First-principles data

clean (001) face of HfO<sub>2</sub> in the monoclinic phase, surface Hf atom (bonded to 6 O, and to O of the adsorbate; 1.1 Å below the adsorbate-free surface's top heavy atom) beside reacted HCOOH (split into CHO2 (on Hf) and H (on O)), adsorbate coverage of 0.95 per nm² / r2SCAN ΔSCF on r2SCAN+rVV10 geometries (remark: its lab check passed, but had no case like this; the surface is metastable, as it has a lower form; other products may be lower; less sure for a transition metal in a compound) / Hf 4f7/2 BE shift from the substrate signal: 0.31 eV / initial-state term of ΔE<sub>B</sub>(Hf 4f7/2) relative to the substrate line: 0.10 eV / relaxation contribution to the Hf 4f7/2 chemical shift with respect to the substrate peak: 0.21 eV